Calculated properties

Ge3 Ni4 Si1 in I4mm, No. 107 by DFT-LDA (remark: doubtful: it includes the strain energy of another functional's geometry) => enthalpy of formation -0.30 eV/atom
As3 Eu2 Pt6 in I41/amd, No. 141 by PBE+U => net magnetic moment μ 1.27 μB per atom
ZrMoN2 in P-6m2, -0.75% biaxial strain in the (0001) plane by DFT (PBEsol) => density of electronic states g(E) within roughly 0.2 eV on either side of the Fermi level 0.265 states/eV per atom, strain-induced change in total energy 2.588 meV atom⁻¹, avg. in-plane stress (+ = tension) -4.611 GPa
Ag3 Ni2 Sr1 in P6/mmm, No. 191, +0.5% biaxial strain in the (0001) plane by DFT (PBEsol) => lattice parameter a 5.479 Å, c-axis length 4.164 Å, crystal density 8.107 g/cm^3, average nearest-neighbor distance 2.706 Å, minimum first-shell coordination distance d_min of Sr 3.164 Å, longest Sr–neighbour distance in the first coordination sphere 3.441 Å
As2 B3 Ga1 Sb2 in P3m1, No. 156 by SevenNet-0 (machine-learned potential) => enthalpy of formation 0.15 eV/atom
Co1 Nb1 Se4 in P-6m2, No. 187 by rev-vdW-DF2 => crystal density 6.596 g/cm^3, average nearest-neighbor distance 2.497 Å, lattice parameter a 3.434 Å, c-axis length 11.53 Å, ⟨d⟩ from the Co site to its 6 NNs 2.391 Å
Al2InN3 in P-3m1 by HSE06@PBE => calculated band-gap energy 3.59 eV
Cl1 Mg1 Ni1 P1 in I-4m2, No. 119 by RPBE => enthalpy of formation -0.44 eV/atom
B2 Nb1 Ta1 in P4/mmm, No. 123 by DFT (PBE) => enthalpy of formation -0.64 eV/atom
Fe3 Ni2 Pd1 in C2/m, No. 12 by DFT (r2SCAN) => density of electronic states g(E) within roughly 0.2 eV on either side of the Fermi level 0.694 states/eV per atom, spin polarization P close to the Fermi level -62.40 %, maximum local spin moment 2.993 μB
Cd1 Hg2 Mg2 S5 in I-4m2, No. 119 by MACE-MPA-0 (machine-learned potential) => cell volume per atom 25.4 Å³/atom
Ti4Si3Ge in P2/m by rSCAN => density of electronic states g(E) within roughly 0.2 eV on either side of the Fermi level 0.493 states/eV per atom
Cl8 Mn1 Na6 in Fm-3m, No. 225, +3% uniaxial strain along [110], other dimensions held by DFT (PBEsol) (remark: doubtful) => hole eff. mass (directional harmonic avg.) 3.479 m0
TaWN2 in Pmm2, +1.5% biaxial strain in the (001) plane by MACE-MPA-0 (machine-learned potential) => cell volume per atom 10.5 Å³/atom
MoSSe in P-3m1, +4.5% uniaxial strain along [0001], other dimensions held by PBE0 => calculated lowest direct band-gap energy E_dir 2.931 eV
Co1 Si1 V1 in F-43m, No. 216 by DFT (PBEsol) => electron effective mass 0.34 m0